Calculated properties

Q: What does PBEsol give for Na₂Li₂PtO₄ in No. 8 (remark: doubtful: the cell and its end members may not have kept one structure)?
A: The alloy formation enthalpy from the I4/m parent compounds Li₄PtO₄ and Na₄PtO₄ is 46.18 meV atom⁻¹.

Task: estimate the r2SCAN result for Na3LiPtO4 in Cm.
Answer: alloy formation enthalpy from the I4/m parent compounds Li₄PtO₄ and Na₄PtO₄ 23.76 meV atom⁻¹